Simulation summary

crystal & space group & case & method & remark & result & measured \\
\hline
orthorhombic CoIn$_2$ & Cmc2$_1$, no. 36 & under 7.5 GPa & BLYP & doubtful: it includes the strain energy of another functional's geometry & H − H(Fddd) 57.25 meV atom⁻¹ & - \\
tetragonal Co$_{13}$Ir$_3$ & P4/mmm, no. 123 & - & r2SCAN meta-GGA & - & magnetization M 1.78 μB/atom & - \\
In4GaSb5 & R-3m & - & MACE-MPA-0 (machine-learned potential) & - & frequency of the lowest Γ-point optical mode (negative values denote imaginary frequencies) 35.60 cm-1 & - \\
KUCuSe3 & Cmcm & - & DFT (PBEsol) & - & magnetization M 0.33 μB/atom & - \\
tetragonal Zr$_2$Si & I4/mcm, no. 140 & [110] axis strained by +2.4%, remaining dimensions unchanged & v2-sregTM & - & calculated bandgap 0.00 eV & unstrained Zr2Si (tetragonal, I4/mcm): band gap = 0 eV (metallic, no gap) \\
Ca2BiSbO6 & C2/m & - & DFT (PBEsol) & - & E$_f$ -2.15 eV/atom & - \\
orthorhombic HfCo$_5$ & Cmmm, no. 65 & - & DFT (PBEsol) & without LO-TO splitting & highest Γ-point phonon frequency 290 cm-1 & - \\
orthorhombic ZrTi$_2$C$_3$ & Immm, no. 71 & - & PET-OMAD-S (machine-learned potential) & - & cell volume per atom 10.9 Å^3/atom & - \\
orthorhombic BaMn$_2$NP & Cmcm, no. 63 & under 10 GPa & r2SCAN meta-GGA & not the ground state & magnetization M 1.17 μB/atom & - \\
hexagonal MgZn$_5$ & P$\bar{6}$2m, no. 189 & - & r2SCAN meta-GGA & - & crystal density 6.311 g/cm3; mean distance to the closest neighbouring atom 2.658 Å; lattice parameter a 5.023 Å; cell length c 4.230 Å; mean Mg-site bond distance (CN = 12) 2.915 Å & - \\
B6P3BiSb2 & P3m1 & - & r2SCAN meta-GGA & - & cell volume per atom 15.2 Å^3/atom & - \\
orthorhombic BeSiN$_2$ & - & -1.5% isotropic strain within the (010) plane & DD-r2SCANH & - & calculated smallest direct gap 7.653 eV & - \\